First-principles data

According to SOGGA11, Hf₃NbCN₂ (Imm2) (+0.5% uniaxial strain parallel to [001]) has a mean atomic volume of 13.3 Å³ per atom.
According to SevenNet-0 (machine-learned potential), W2CoAl3 (R-3m) has a mean atomic volume of 13.8 Å³ per atom.
According to MACE-MPA-0 (machine-learned potential), ZnCdSn₄O₆ (Pm) (remark: without LO-TO splitting) has a maximum zone-center phonon frequency (no LO-TO splitting) of 533 cm-1.
According to PBEsol, Pt₄CuAl₃ (P2/m) (in the unit cell of Ag₄CuAl₃) has a Debye temperature (elastic) of 254.3 K.
According to HSE06+BSE, KHgN₃O₆ (R3) has a binding energy of the lowest Q = 0 exciton of 2.115 eV and a photon energy of the first optically allowed exciton resonance of 2.818 eV.
At the r2SCAN level, Ni₂Pd₄Ge₃ (Amm2) shows a lattice parameter along the a axis of 3.165 angstrom, a cell length b of 11.86 angstrom, a c-axis lattice parameter of 6.752 angstrom, a density of 9.971 g/cm³, an average nearest-neighbour interatomic distance of 2.472 angstrom and a shortest Ni nearest-neighbour distance of 2.597 angstrom.
At the r2SCAN level, Al₂TaNbO₈ (Cm) (under biaxial strain of -3% in the (100) plane) shows a computed band gap of 4.32 eV.
According to PBEsol+D3(BJ), AGSe (P4̄m2) has a ΔEf of -0.31 eV/atom. As measured, AgGaSe2 (I-42d) has a formation enthalpy of -239.4 kJ/mol (298 K, EMF).
At the r2SCAN level, AgCuAu₃Sn₃ (P3m1) (under biaxial strain of -1.5% in the (101̄0) plane) (remark: doubtful) shows an E_strained − E_unstrained of 2.428 meV atom⁻¹.
At the r2SCAN level, In2Al4As5Bi (P3m1) shows a density of 4.887 g/cm³, an average nearest-neighbour interatomic distance of 2.516 angstrom, a lattice parameter along the a axis of 4.178 angstrom, a c-axis lattice parameter of 20.71 angstrom and an average Bi-site bond length (4 nearest neighbors) of 2.670 angstrom.
At the r2SCAN level, Cu₃AsS₃Se (Cm) (under biaxial strain of -1.5% in the (010) plane) shows a lattice parameter along the a axis of 7.458 angstrom, a cell length b of 7.605 angstrom, a c-axis lattice parameter of 6.406 angstrom, a density of 4.931 g/cm³, an average nearest-neighbour interatomic distance of 2.266 angstrom and a shortest S nearest-neighbour distance of 2.247 angstrom.
At the PBEsol+U level, Ba₂MnO₃ (P3̄m1) shows a magnetic moment per atom of 0.83 Bohr magnetons per atom.
At the PBEsol+SOC level, NbNiAs (P-62m) shows a density of electronic states g(E) within roughly 0.2 eV on either side of the Fermi level of 0.644 states/eV per atom.
At the OFR2 level, MnFe11Ir4 (Pm-3m) (-1.6% biaxial strain in the (001) plane) shows a magnetic moment per atom of 2.19 Bohr magnetons per atom.
According to PBEsol, FeMnNi₃ (Cmcm) (remark: doubtful: the run may have ended in a false, metastable or unconverged electronic or spin state) has a magnetic moment per atom of 1.60 Bohr magnetons per atom.
At the r2SCAN level, NbWB₂ (P1) (P1 ordering, 60% unlike pairs) shows a density of electronic states g(E) within roughly 0.4 eV on either side of the Fermi level of 0.333 states/eV per atom and an energy relative to the ordered Amm2 structure of -0.066 meV atom⁻¹.
At the PBEsol level, Ti2Nb4Ni9 (P-1) shows a mean atomic volume of 12.9 Å³ per atom.
According to r2SCAN, BiTl₂FeO₆ (R3) (remark: not the ground state) has a mh* (harmonic average over directions) of 1.289 m0, a G_VRH of 42.20 GPa, a VRH-averaged elastic modulus E of 115.1 GPa, a C11 of 242.6 GPa, a C12 of 145.4 GPa and a C13 of 105.4 GPa.
According to r2SCAN, Mg₂HfZrN₄ (P2/m) (+2% (001) biaxial strain, out-of-plane dimension fixed) has a mh* (harmonic average over directions) of 0.488 m0, an E_strained − E_unstrained of 13.38 meV atom⁻¹ and an average in-plane stress (tensile positive) of 9.051 GPa.
According to r2SCAN, Ba₂TlPCl₂ (P6̄m2) (under biaxial strain of +3% in the (0001) plane) has a lattice parameter along the a axis of 4.633 angstrom, a c-axis lattice parameter of 11.71 angstrom, a density of 4.430 g/cm³, an average nearest-neighbour interatomic distance of 3.260 angstrom, a shortest Ba nearest-neighbour distance of 3.214 angstrom and a (0001) out-of-plane strain of -1.841 %.
At the MACE-MPA-0 (machine-learned potential) level, strontium plumbate (Pm3̄m) shows a bulk elastic modulus of 111 GPa.
At the LDA level, LaV₂Si₂C (P4/mmm) shows a density of electronic states g(E) within roughly 0.2 eV on either side of the Fermi level of 0.623 states/eV per atom.
According to MACE-MPA-0 (machine-learned potential), Ru₂CuAl₆ (C2/m) (C2/m ordered phase) has a G_VRH of 37.97 GPa, a VRH-averaged elastic modulus E of 102.0 GPa, a maximum phonon frequency at Γ (simulation cell) of 320.8 cm-1, an energy relative to the ordered Immm structure of 5.248 meV atom⁻¹, a Poisson's ratio νH in the Hill approximation of 0.343 and a polycrystalline longitudinal sound velocity of 5.803 km s⁻¹.
At the LDA level, Sn3Si3P8 (Pm) shows a density of electronic states g(E) within roughly 0.4 eV on either side of the Fermi level of 0.194 states/eV per atom.